| compound | space group | system | theory | remark | result |
|---|---|---|---|---|---|
| CaYRh2 | Fm-3m | - | PBEsol | - | electron-phonon coupling constant λ 0.120; electrons' mean free path at 300 K 30.72 nm |
| tetragonal Mn4Al3Si | P4/mmm | - | PET-OMat-S (machine-learned potential) | without LO-TO splitting | highest zone-center phonon frequency 348 cm⁻¹ |
| In2Al3AsSb4 | R3m | - | MGGAC | - | hole mass (harmonic mean over directions) 0.228 m_e |
| rhombohedral Sb2S2Te | R3m | - | TM | - | mean electron effective mass 0.40 electron masses |
| Ba3Sc4O9 | R-3m | - | rigid-ion Morse (force field) | - | bulk modulus 130 GPa |
| trigonal Sn5Ge4C3 | P3m1 | - | SCAN+rVV10 | - | density of states within about 0.4 eV of the Fermi level 0.373 states/eV per atom |
| monoclinic YPb2BiO6 | C2/m | - | r²SCAN | - | hole mass (harmonic mean over directions) 1.515 m_e |
| 2H-WTe2 | - | +0.8% uniaxial strain along [0001] | r²SCAN+rVV10 | without LO-TO splitting | highest zone-center phonon frequency 247 cm⁻¹ |